Calculated properties

We ran r²SCAN on orthorhombic CaMg3O4 in Cmmm and found that its mean Bader atomic volume of calcium is 10.2 Å^3, its mean Bader atomic volume of magnesium is 4.8 Å^3 and its mean Bader atomic volume of oxygen is 14.8 Å^3.